Computed values

compound & space group & method & remark & bulk/shear modulus ratio & longitudinal wave speed c_L [km/s] & transverse wave speed c_T [km/s] & Debye sound velocity v_D [km/s] & Debye temperature [K] & κ_min [W m-1 K-1] \\
\hline
ZrTiGa2 & P4/mmm & DFT-r2SCAN & metallic, and in good metals electrons carry most of the heat & 1.61 & 5.54 & 3.23 & 3.58 & 413 & 1.0 \\
La6C3F2 & C2/m & DFT-r2SCAN & metallic, and in good metals electrons carry most of the heat & 1.92 & 4.18 & 2.32 & 2.58 & 275 & 0.63 \\
Ca3Pd2Zn7 & R-3m & DFT-r2SCAN & metallic, and in good metals electrons carry most of the heat & 2.47 & 4.20 & 2.15 & 2.41 & 272 & 0.68 \\
BaIrInSn & R3m & DFT-r2SCAN & metallic, and in good metals electrons carry most of the heat & 2.37 & 3.42 & 1.78 & 1.99 & 194 & 0.42 \\
La2Sc2Pt2O & I4/mmm & DFT-r2SCAN & metallic, and in good metals electrons carry most of the heat & 3.72 & 3.95 & 1.76 & 1.98 & 215 & 0.55 \\
SrS3 (strontium trisulfide) & P-421m & DFT-r2SCAN & - & 1.67 & 4.77 & 2.75 & 3.06 & 322 & 0.72 \\
CuAuIn2S4 & Fmm2 & DFT-r2SCAN & - & 2.86 & 3.74 & 1.83 & 2.05 & 216 & 0.51 \\
Y2Mg3 & P4/mmm & DFT-r2SCAN & metallic, and in good metals electrons carry most of the heat & 1.65 & 4.96 & 2.87 & 3.19 & 318 & 0.67 \\
Gd3NSe3 & Pnma & DFT-r2SCAN & - & 1.95 & 3.80 & 2.10 & 2.34 & 241 & 0.54 \\
Cu3GaV4O14 & P1 & r²SCAN+U & - & 2.04 & 5.16 & 2.81 & 3.13 & 396 & 1.1 \\
MgNi2AsO6 & P1 & r²SCAN+U & - & 1.99 & 7.60 & 4.17 & 4.65 & 651 & 2.0 \\
MgMoO4 (magnesium molybdate) & C2/c & r²SCAN+rVV10 & - & 1.37 & 5.33 & 3.24 & 3.58 & 471 & 1.3 \\
Dy4RhCd & F-43m & DFT-r2SCAN & metallic, and in good metals electrons carry most of the heat & 2.17 & 3.32 & 1.77 & 1.98 & 200 & 0.44 \\
V2S3 (vanadium sesquisulfide) & P21/c & DFT-r2SCAN & - & 1.36 & 6.03 & 3.67 & 4.06 & 468 & 1.1 \\
La2Pd2Pb & P4/mbm & DFT-r2SCAN & metallic, and in good metals electrons carry most of the heat & 2.66 & 3.53 & 1.77 & 1.98 & 201 & 0.46 \\
TlCo3O6 & C2/m & r²SCAN+U & - & 2.03 & 5.69 & 3.10 & 3.46 & 462 & 1.3 \\